Calculated properties

In2O3 (Ia-3) with Mo on 1.56% of the In sites (4.8×10²⁰ cm⁻³), periodic array of neutral dopants, site beside 6 O, at the undoped r2SCAN lattice, site symmetry -3 by DFT (r2SCAN) (remark: not checked against measurements; another form is close in energy, and other methods may prefer it) → mean nearest-neighbor distance of Mo 2.105 Å, displacement of Mo from the lattice site 0.00 Å, magnetic moment per dopant 2.59 μB, mean nearest-neighbor distance of the replaced atom in the undoped host 2.183 Å, mean linear lattice strain if the cell were freed -0.010 %, linear lattice strain per dopant density -0.21 Å³
F-covered monoclinic ZrO₂(1̄11), 18.0 F atoms/nm², reaction Zr(OH)* + 3 F* → Zr vacancy + ZrF3(OH)(g) at a top Zr atom (originally bonded to 6 F; already out on the surface, 6.4 Å from its lattice site), rebuilt surface structure, A_cell = 1.33 nm² by RPBE//r2SCAN+rVV10 (remark: not checked against measurements; includes a rearrangement of the surface; the surface has many rebuilt forms, and lower ones may exist; the surface is metastable, as it has a lower form) → desorption energy of the etch product -0.90 eV
clean GaN(101̄0) (ε∥ = +1.5%), reaction Ga(CH3)3(g) → Ga(CH3)2* + CH3* (dissociative adsorption; Ga(CH3)2 goes to the N atom and CH3 to the Ga atom) at two bonded surface atoms (bare Ga and bare N), 1.35 nm² surface cell by r2SCAN+rVV10 (remark: not checked against measurements) → adsorption energy before reaction (negative if bound) -1.61 eV, reaction energy (from the separated reactants to the product) -2.52 eV
hydroxylated β-Ga2O3(010), with 5.8 terminal OH and 5.8 bridging OH per nm², reaction O-H* + In(NMe2)3 → O-In(NMe2)2* + HNMe2 (first ligand exchange), 1.37 nm² cell by HSE06-D3(BJ)//r2SCAN+rVV10 (remark: not checked against measurements) → reaction energy (from the separated reactants to the separated products) -1.74 eV, reaction energy (from the separated reactants to the separated products, at the best site found) -2.70 eV, reaction energy (from the separated reactants to the adsorbed products, before desorption) -1.83 eV, desorption energy of the gaseous product 0.08 eV
V_O–2H complex near the interface of a-La₂O₃ on a-SiO₂, within non-crystalline La₂O₃, 1.8 Å from interface no. 1 by DFT (r2SCAN) (remark: one site in one model; the same calculation in HSE06 missed its lab check) → transition level above valence band of amorphous La2O3 (0/-1) 3.52 eV
the gas-phase reaction WF6 + Si(NH2)(OSiH3)3 → W(NH2)F5 + SiF(OSiH3)3, second reactant: a molecular model of an amino group on oxide; surface modeled: silicon oxynitride by PW6B95-D3(BJ)//ωB97X-D3(BJ) (remark: not checked against measurements) → reaction enthalpy at 298 K -42.1 kJ/mol
a-Si₃N₄ surface (4.3 NH₂ nm⁻², 4.3 NH nm⁻²), band of the antisymmetric N-H stretch of weakly hydrogen-bonded NH2 bonded to Hf and Si (one mode per cell) at the reacting site after the step N-H* + HfCl4 → N-HfCl3* + HCl, cell area 1.2 nm² by r2SCAN+rVV10 (remark: such values missed their lab check in r2SCAN+rVV10; one small patch, and a learned potential made the glass; the product may have lower forms) → harmonic wavenumber 3531 cm-1, harmonic wavenumber with D in place of H 2600 cm-1
cubic ordered Ga₀.₈₇₅Al₀.₁₂₅As (F4̄3m, No. 216), Ir at the Al position, ordered alloy by DFT (r2SCAN) → distance from the Ir atom to its nearest neighbour, As (charge +2) 2.38 Å, displacement of the Ir atom from the lattice site (charge +2) 0.05 Å, distance from the Ir atom to its nearest neighbour, As (charge +1) 2.39 Å, displacement of the Ir atom from the lattice site (charge +1) 0.01 Å, distance from the Ir atom to its nearest neighbour, As (charge 0) 2.38 Å, displacement of the Ir atom from the lattice site (charge 0) 0.15 Å